Computed values

Compound & Symmetry & System & Functional & Remark & Surface energy [J/m2] \\
\hline
Ga2 Pd1 Sc3 & P4/mmm & (101) face, 9.4 Å thick film & HISS & doubtful: it includes the strain energy of another functional's geometry & 1.59 \\
Cr1 Si2 & Fddd & (010) face, 9.5 Å thick film & LAK & doubtful: it includes the strain energy of another functional's geometry & 1.67 \\